Simulation summary

- Ga2In2SSe3 (P3m1, trigonal), zinc atom occupying a gallium lattice site (Zn_Ga) (site 2 of 2), on 1 of 8 sublattice sites: r2SCAN+rVV10 (remark: doubtful: the moment doesn't fit the electron count, so bands are partly filled on this k-mesh) net spin magnetic moment per cell 0.556 Bohr magnetons, largest on-site spin moment 0.033 Bohr magnetons
- Al2SeS (P-6m2, hexagonal), bromine atom occupying a selenium lattice site (Br_Se), on 1 of 8 sublattice sites: DFT-PBE (remark: doubtful: the moment doesn't fit the electron count, so bands are partly filled on this k-mesh) net spin magnetic moment per cell 0.864 Bohr magnetons, largest on-site spin moment 0.042 Bohr magnetons
- Mg4HgS5 (Cm, monoclinic), chlorine atom occupying a sulfur lattice site (Cl_S) (site 2 of 5), on 1 of 15 sublattice sites: LAK (remark: doubtful: the moment doesn't fit the electron count, so bands are partly filled on this k-mesh) net spin magnetic moment per cell 0.556 Bohr magnetons, largest on-site spin moment 0.059 Bohr magnetons
- Ti3Zr3Pb6O16Cl2 (Cm, monoclinic), dopant pair: middle: DFT-PBE net spin magnetic moment per cell 1.997 Bohr magnetons, largest on-site spin moment 0.720 Bohr magnetons